GGA-PBEsol predicts that the (11-20) surface of HgZn4Se2Te3 (space group R3m) (8.5 Å film) has a γ_surf of 0.22 J m-2.

MACE-MPA-0 (machine-learned potential) predicts that the Cr-Pd compound CrPd4 (space group I4/m) (remark: not the ground state) has a volume of 15.2 Å3/atom.

HSE03 predicts that the V_Pt⁰ defect (next to 6 Se) in platinum selenide (Pt3Se4) (space group R-3m) (28-atom cell) has a DOS near EF (about ±0.4 eV) of 0.358 states/eV per atom.

HSE gives ThCr2Si2-type Ir2TbSi2 a computed band-gap energy of 0.00 eV.